Simulation summary

When monoclinic Bi2AcRb3Se6 (C2/m) is calculated with r²SCAN with spin–orbit coupling, the spin-splitting energy ΔE (VB) is 0.00 meV, the linear-in-k valence-band spin-splitting parameter is 0.00 eV Å, the spin-splitting energy ΔE (CB) is 0.00 meV and the k-linear conduction-band spin-splitting coefficient is 0.00 eV Å.

We ran r²SCAN with spin–orbit coupling on trigonal Fr3LaAs2O8 (P-3m1) and found that its spin-splitting energy ΔE (VB) is 0.00 meV, its linear-in-k valence-band spin-splitting parameter is 0.00 eV Å, its spin-splitting energy ΔE (CB) is 0.00 meV and its k-linear conduction-band spin-splitting coefficient is 0.00 eV Å.

When SiSeS (C2/m) is calculated with r²SCAN with spin–orbit coupling, the spin-splitting energy ΔE (VB) is 0.00 meV, the linear-in-k valence-band spin-splitting parameter is 0.00 eV Å, the spin-splitting energy ΔE (CB) is 0.00 meV and the k-linear conduction-band spin-splitting coefficient is 0.00 eV Å.

When monoclinic AuCa2P (P21/m) is calculated with r²SCAN with spin–orbit coupling, the spin-splitting energy ΔE (VB) is 0.00 meV, the linear-in-k valence-band spin-splitting parameter is 0.00 eV Å, the spin-splitting energy ΔE (CB) is 0.00 meV and the k-linear conduction-band spin-splitting coefficient is 0.00 eV Å.

When tetragonal PtKPS4 (I4/mcm) is calculated with r²SCAN with spin–orbit coupling, the spin-splitting energy ΔE (VB) is 0.00 meV, the linear-in-k valence-band spin-splitting parameter is 0.00 eV Å, the spin-splitting energy ΔE (CB) is 0.00 meV and the k-linear conduction-band spin-splitting coefficient is 0.00 eV Å.

We ran r²SCAN with spin–orbit coupling on monoclinic RhLuLa2O6 (P21/c) and found that its spin-splitting energy ΔE (VB) is 0.00 meV, its linear-in-k valence-band spin-splitting parameter is 0.00 eV Å, its spin-splitting energy ΔE (CB) is 0.00 meV and its k-linear conduction-band spin-splitting coefficient is 0.00 eV Å.

When rhombohedral PtLi2I6 (R-3) is calculated with r²SCAN with spin–orbit coupling, the spin-splitting energy ΔE (VB) is 0.00 meV, the linear-in-k valence-band spin-splitting parameter is 0.00 eV Å, the spin-splitting energy ΔE (CB) is 0.00 meV and the k-linear conduction-band spin-splitting coefficient is 0.00 eV Å.

When monoclinic InBeRbF4 (P21/m) is calculated with r²SCAN with spin–orbit coupling, the spin-splitting energy ΔE (VB) is 0.00 meV, the linear-in-k valence-band spin-splitting parameter is 0.00 eV Å, the spin-splitting energy ΔE (CB) is 0.00 meV and the k-linear conduction-band spin-splitting coefficient is 0.00 eV Å.

When CaCrO4 (I41/amd) is calculated with r²SCAN with spin–orbit coupling, the spin-splitting energy ΔE (VB) is 0.00 meV, the linear-in-k valence-band spin-splitting parameter is 0.00 eV Å, the spin-splitting energy ΔE (CB) is 0.00 meV and the k-linear conduction-band spin-splitting coefficient is 0.00 eV Å.

We ran r²SCAN with spin–orbit coupling on monoclinic TiK2OSe2 (C2/m) and found that its spin-splitting energy ΔE (VB) is 0.00 meV, its linear-in-k valence-band spin-splitting parameter is 0.00 eV Å, its spin-splitting energy ΔE (CB) is 0.00 meV and its k-linear conduction-band spin-splitting coefficient is 0.00 eV Å.

When monoclinic ZrY2Cs2Se6 (C2/m) is calculated with r²SCAN with spin–orbit coupling, the spin-splitting energy ΔE (VB) is 0.00 meV, the linear-in-k valence-band spin-splitting parameter is 0.00 eV Å, the spin-splitting energy ΔE (CB) is 0.00 meV and the k-linear conduction-band spin-splitting coefficient is 0.00 eV Å.

We ran r²SCAN with spin–orbit coupling on monoclinic ReSr2NaN4 (P21/m) and found that its spin-splitting energy ΔE (VB) is 0.00 meV, its linear-in-k valence-band spin-splitting parameter is 0.00 eV Å, its spin-splitting energy ΔE (CB) is 0.00 meV and its k-linear conduction-band spin-splitting coefficient is 0.00 eV Å.

When rhombohedral LaLi3Te3 (R-3) is calculated with r²SCAN with spin–orbit coupling, the spin-splitting energy ΔE (VB) is 0.00 meV, the linear-in-k valence-band spin-splitting parameter is 0.00 eV Å, the spin-splitting energy ΔE (CB) is 0.00 meV and the k-linear conduction-band spin-splitting coefficient is 0.00 eV Å.

We ran r²SCAN with spin–orbit coupling on triclinic C7H5AlCl2O2 (P-1) and found that its spin-splitting energy ΔE (VB) is 0.00 meV, its linear-in-k valence-band spin-splitting parameter is 0.00 eV Å, its spin-splitting energy ΔE (CB) is 0.00 meV and its k-linear conduction-band spin-splitting coefficient is 0.00 eV Å.

We ran r²SCAN with spin–orbit coupling on hexagonal AgLaO2 (P63/mmc) and found that its spin-splitting energy ΔE (VB) is 0.00 meV, its linear-in-k valence-band spin-splitting parameter is 0.00 eV Å, its spin-splitting energy ΔE (CB) is 0.00 meV and its k-linear conduction-band spin-splitting coefficient is 0.00 eV Å.

We ran r²SCAN with spin–orbit coupling on rhombohedral ZnRb4Sb2 (R-3m) and found that its spin-splitting energy ΔE (VB) is 0.00 meV, its linear-in-k valence-band spin-splitting parameter is 0.00 eV Å, its spin-splitting energy ΔE (CB) is 0.00 meV and its k-linear conduction-band spin-splitting coefficient is 0.00 eV Å.

When KSrGeCl5 (C2/c) is calculated with r²SCAN with spin–orbit coupling, the spin-splitting energy ΔE (VB) is 0.00 meV, the linear-in-k valence-band spin-splitting parameter is 0.00 eV Å, the spin-splitting energy ΔE (CB) is 0.00 meV and the k-linear conduction-band spin-splitting coefficient is 0.00 eV Å.

We ran r²SCAN with spin–orbit coupling on orthorhombic InSb3S6 (Cmc21) and found that its spin-splitting energy ΔE (VB) is 23 meV, its spin-splitting energy ΔE (CB) is 0.00 meV and its k-linear conduction-band spin-splitting coefficient is 0.18 eV Å.

When trigonal PbSrTeO6 (P-31c) is calculated with r²SCAN with spin–orbit coupling, the spin-splitting energy ΔE (VB) is 0.00 meV, the linear-in-k valence-band spin-splitting parameter is 0.00 eV Å, the spin-splitting energy ΔE (CB) is 0.00 meV and the k-linear conduction-band spin-splitting coefficient is 0.00 eV Å.

When monoclinic Na5ClF4 (C2/m) is calculated with r²SCAN with spin–orbit coupling, the spin-splitting energy ΔE (VB) is 0.00 meV, the linear-in-k valence-band spin-splitting parameter is 0.00 eV Å, the spin-splitting energy ΔE (CB) is 0.00 meV and the k-linear conduction-band spin-splitting coefficient is 0.00 eV Å.

When orthorhombic RhF3 (Pnma) is calculated with r²SCAN with spin–orbit coupling, the spin-splitting energy ΔE (VB) is 0.00 meV, the linear-in-k valence-band spin-splitting parameter is 0.00 eV Å, the spin-splitting energy ΔE (CB) is 0.00 meV and the k-linear conduction-band spin-splitting coefficient is 0.00 eV Å.

When tetragonal Au2BaS2 (I41/amd) is calculated with r²SCAN with spin–orbit coupling, the spin-splitting energy ΔE (VB) is 0.00 meV, the linear-in-k valence-band spin-splitting parameter is 0.00 eV Å, the spin-splitting energy ΔE (CB) is 0.00 meV and the k-linear conduction-band spin-splitting coefficient is 0.00 eV Å.

We ran r²SCAN with spin–orbit coupling on C3H6N4O (P21/c) and found that its spin-splitting energy ΔE (VB) is 0.00 meV, its linear-in-k valence-band spin-splitting parameter is 0.00 eV Å, its spin-splitting energy ΔE (CB) is 0.00 meV and its k-linear conduction-band spin-splitting coefficient is 0.00 eV Å.

We ran r²SCAN with spin–orbit coupling on monoclinic CuCeLiS3 (P21/m) and found that its spin-splitting energy ΔE (VB) is 0.00 meV, its linear-in-k valence-band spin-splitting parameter is 0.00 eV Å, its spin-splitting energy ΔE (CB) is 0.00 meV and its k-linear conduction-band spin-splitting coefficient is 0.00 eV Å.